{"formula": "clean TiN (100) facet", "case": "dicarbonyl(methylcyclopentadienyl)(nitrosyl)molybdenum adsorbed on a full inhibitor layer of bis(dimethylamino)dimethylsilane (bound by SiMe2(NMe2)2 → SiC4H12N* + C2H6N*; 1.1 per nm²), 1.78 nm² supercell, gas pressure 10 Pa", "xc": "transition-state theory on r²SCAN+rVV10", "remark": "not checked against measurements; it binds more strongly between the inhibitors; with estimated vibrations", "base-10 logarithm of the equilibrium fractional coverage of the intact adsorbate at 250 °C, without reactions": -2.0}